Calculated properties

crystal & symmetry & case & functional & remark & result \\
\hline
monoclinic Ti2Zr2N3 & C2/m, monoclinic & - & HSE06 hybrid DFT & - & DOS near EF (about ±0.2 eV) 0.374 states/eV per atom \\
rhombohedral Cu2IrMg4(0001) surface & R-3m, rhombohedral & film thickness 14.1 Å & HSE06 hybrid DFT & - & DOS near EF (about ±0.2 eV) 0.496 states/eV per atom \\
hexagonal hafnium digermanide(0001) surface & P6222, hexagonal & film thickness 11.6 Å & r2SCAN meta-GGA & doubtful & DOS near EF (about ±0.2 eV) 0.454 states/eV per atom \\
orthorhombic Ag5Pd(100) surface & Cmmm, orthorhombic & film thickness 8.1 Å & HSE12 & - & DOS near EF (about ±0.2 eV) 0.189 states/eV per atom \\
tetragonal CuAg3La4 & P4/mmm, tetragonal & - & HSE03 & - & DOS near EF (about ±0.2 eV) 0.882 states/eV per atom \\
monoclinic MnBiSe3 & P21/m, monoclinic & - & DFT (PBEsol) & - & DOS near EF (about ±0.2 eV) 0.566 states/eV per atom; electron spin polarization in an energy window around EF -6.48 %; Voigt–Reuss–Hill shear modulus 12.69 GPa; E_Hill 34.52 GPa; maximum site-projected spin moment 2.929 μB; Poisson's ratio from the Hill-averaged bulk and shear moduli 0.360 \\
tetragonal SnTe3(100) surface & P4/nmm, tetragonal & film thickness 8.8 Å & HSE06 hybrid DFT & doubtful & DOS near EF (about ±0.2 eV) 0.339 states/eV per atom \\
tetragonal WFr2OCl5(100) surface & I4mm, tetragonal & film thickness 14.3 Å & DFT (PBEsol) & doubtful: the cell isn't fully relaxed & DOS near EF (about ±0.2 eV) 0.511 states/eV per atom \\
hexagonal CoFe2(11-20) surface & P-6m2, hexagonal & film thickness 7.3 Å & HSEsol & doubtful: the cells may differ in a second way, such as a distortion that only some of them made, so their differences needn't come from the stated change & DOS near EF (about ±0.2 eV) 0.337 states/eV per atom; electron spin polarization in an energy window around EF -12.43 %; maximum site-projected spin moment 3.250 μB \\
hexagonal InCuY & P-62m, hexagonal & - & r²SCAN+D3(BJ)-ATM & doubtful & DOS near EF (about ±0.2 eV) 0.408 states/eV per atom \\
monoclinic BiSn2Au6(001) surface & C2/c, monoclinic & film thickness 3.5 Å & vdW-DF2 & - & DOS near EF (about ±0.2 eV) 0.486 states/eV per atom \\
trigonal Al7Zn2 & P-31m, trigonal & - & HISS & - & DOS near EF (about ±0.2 eV) 0.288 states/eV per atom \\
Al5NiRh2Ru2 & - & thin film exposing the (110) face, thickness t ≈ 8 Å & DFT-LDA & - & DOS near EF (about ±0.2 eV) 0.537 states/eV per atom \\
Ta2Nb2Ru & I4/mmm & (101) surface, 9.4 Å film & AM05 & - & DOS near EF (about ±0.2 eV) 0.729 states/eV per atom \\
orthorhombic Ga2CaSr2Ge2(010) surface & Immm, orthorhombic & film thickness 6.9 Å & HSE06 hybrid DFT & doubtful & DOS near EF (about ±0.2 eV) 0.482 states/eV per atom \\
tetragonal Pd2Sc3(100) surface & P4/mbm, tetragonal & film thickness 10.9 Å & DFT (PBEsol) & - & DOS near EF (about ±0.2 eV) 1.150 states/eV per atom \\
Sc3RhNi2 & P4/mmm & - & HSE06 hybrid DFT & - & DOS near EF (about ±0.2 eV) 0.412 states/eV per atom \\
monoclinic Pt5Rh2Mo2(100) surface & C2/m, monoclinic & film thickness 8.2 Å & TASK & doubtful: the k-mesh, or the interpolation on it, may be too coarse & DOS near EF (about ±0.2 eV) 0.808 states/eV per atom \\
tetragonal SnAuPd(110) surface & I4mm, tetragonal & film thickness 10.0 Å & DFT (PBEsol) & - & DOS near EF (about ±0.2 eV) 0.292 states/eV per atom \\
orthorhombic Ni3V2 & Cmcm, orthorhombic & - & HSEsol & - & DOS near EF (about ±0.2 eV) 0.328 states/eV per atom; electron spin polarization in an energy window around EF 20.34 %; maximum site-projected spin moment 0.927 μB \\
orthorhombic CoLaGe2(001) surface & Cmcm, orthorhombic & film thickness 12.6 Å & SOGGA & - & DOS near EF (about ±0.2 eV) 0.823 states/eV per atom \\
tetragonal IrNdP & I41md, tetragonal & - & TM & - & DOS near EF (about ±0.2 eV) 0.797 states/eV per atom; electron spin polarization in an energy window around EF 31.87 %; maximum site-projected spin moment 2.922 μB \\
monoclinic Pd6Ca2Sb(110) surface & C2/m, monoclinic & film thickness 9.7 Å & HSE06 hybrid DFT & - & DOS near EF (about ±0.2 eV) 0.370 states/eV per atom \\
tetragonal GaPtSi(100) surface & P4/nmm, tetragonal & film thickness 10.3 Å & r²SCAN+rVV10 & doubtful & DOS near EF (about ±0.2 eV) 0.394 states/eV per atom \\